First-principles data

Task: estimate the HSE06 result for a regular As-As bond with added Cl near the interface of Al2O3 on As-terminated In0.5Ga0.5As(001) (1.2 Å beneath the top (001) surface of In0.5Ga0.5As, As-terminated, in contact with Al2O3, interface 1) (remark: one site in one model; one charge is only metastable; the passivant doesn't stay bonded at the defect; includes a wider rearrangement of the stack; this method missed its lab check).
Answer: ε(+2/0) − E_VBM, In0.5Ga0.5As -0.43 eV and ε(+1/0) − E_VBM, In0.5Ga0.5As -0.61 eV